First-principles data

## C2H6Cd in P2_1/c, monoclinic, at p = 2 GPa
rVV10 results
lowest optical phonon at the zone centre (negative if imaginary): 35.55 cm⁻¹

## C13H10N4Te5 in C2, monoclinic, under biaxial strain of -0.75% in the (010) plane
HSE06+D3 results
lattice constant a: 19.32 Å
lattice constant b: 6.821 Å
lattice constant c: 7.859 Å
density: 2.959 g/cm³
mean distance to the nearest neighbour: 1.294 Å
shortest distance from C to its first shell of neighbours: 1.081 Å

## Li2HfZr3N6 in Cm, at 4 GPa
hybrid DFT (HSE06) results
longest distance from N to its first shell of neighbours: 2.377 Å
change in volume: -2.777 %

## BeZrIrAl in P-42m, tetragonal
DFT (PBEsol) results
theoretical band gap: 0.00 eV